* rhombohedral barium metatitanate, W-on-Ti substitution (WTi): r²SCAN with HSE06 band edges (remark: a further charge may be stable) highest stable charge state 2 e, lowest stable defect charge state 0.00 e